First-principles data

compound, symmetry, theory, result
ZrIr3B4, #176, DFT (PBEsol), density 13.65 g/cm³; states at Fermi level 0.35 per eV per atom
MgHgGeS4(110) surface, #82, "HSE06, with the vacuum from r²SCAN+rVV10", ionisation energy by HSE06 7.11 eV; electron affinity by HSE06 at the most stable face 4.44 eV
NpSbTe, P4/nmm, DFT (r2SCAN), density 9.12 g/cm³; energy above competing phases -128 meV/atom; cohesive energy 4.22 eV/atom; states at Fermi level 0.18 per eV per atom
Be-based ZIF with Br at ring position 2 and H at ring positions 4 and 5, -, PBE-D4, refractive index 1.464; static permittivity 2.34; largest sphere that fits 8.77 Å
Hf2Bi, I4/mmm, r²SCAN+rVV10, volume 22.5 Å³/atom
ScPd2Sb, Fm-3m, DFT (r2SCAN), magnetic moment 0.00 μB/atom
PbMg2I6, #164, r²SCAN+rVV10, density 4.53 g/cm³; energy above competing phases 209 meV/atom; cohesive energy 2.57 eV/atom
Cs3ScBr6, #14, hybrid DFT (HSE06), theoretical band gap 4.80 eV